formula & symmetry & method & formation energy [eV per atom] \\
\hline
cubic Cd$_{2}$LaMg & Fm$\bar{3}$m & MS-B86bl & -0.38 \\
triclinic ordered Sr$_{2}$Mg$_{0.5}$Zn$_{0.5}$AlIn$_{2}$ & P1 & DFT-PBEsol & -0.37 \\
rhombohedral AuSr$_{2}$N & R$\bar{3}$m & WC & -0.81 \\
tetragonal GaHg$_{2}$AuS$_{4}$ & I$\bar{4}$2m & DFT-PBEsol & -0.29 \\